hydroxylated α-cristobalite SiO2(101) (single silanols, 4.9 OH/nm²), Cl atom (in C2H6ClO3Si; bonded to Si) of the adsorbed product of the step O-SiMe2Cl* + O3 → O-SiMeCl(OOOMe)* (earlier: SiMe2Cl2 binds at O-H and loses Cl as HCl), coverage = 0.61/nm2; r2SCAN on r2SCAN+rVV10 geometries (remark: the product may have lower forms); Bader effective charge of chlorine in the ground state -0.75 e; QTAIM charge of Cl in the presence of the core hole, including the hole's charge 0.04 e; screening electrons gained by the adsorbate with the core hole (Bader count, which overstates charge transfer) 0.08
am-InGaZnO4 with a surface OH concentration of 6.9 per nm², Cl atom (in ClH2OSi; bonded to Si; accepting an H bond from O) of the adsorbed product of the step O-SiHCl2* + H2O → O-SiHCl(OH)* + HCl (earlier: SiHCl3 binds at O-H and loses Cl as HCl), coverage = 0.86/nm2; r2SCAN on r2SCAN+rVV10 geometries (remark: one small patch, and a learned potential made the glass; the surface is metastable, as it has a lower form; the product may have lower forms); Bader effective charge of chlorine in the ground state -0.78 e; QTAIM charge of Cl in the presence of the core hole, including the hole's charge -0.02 e; screening electrons gained by the adsorbate with the core hole (Bader count, which overstates charge transfer) 0.15
Nb2N (space group #162), Cl bound to the N vacancy, most stable of the nonequivalent N vacancy sites, Cl neighboring 6 Nb; r2SCAN; QTAIM atomic charge q(Cl) -1.21 e; Cl Bader volume 14.5 Å3
bare monoclinic ZrO2(-111), Cl atom (bonded to Si, and to Zr of the surface; Cl-Si 2.20 Å, Cl-surface Zr 2.71 Å) of intact adsorbed SiHCl3, coverage 0.75 per nm²; r2SCAN on r2SCAN+rVV10 geometries (remark: at best metastable, as a reacted form is lower); Bader effective charge of chlorine in the ground state -0.72 e; QTAIM charge of Cl in the presence of the core hole, including the hole's charge 0.00 e; screening electrons gained by the adsorbate with the core hole (Bader count, which overstates charge transfer) 0.19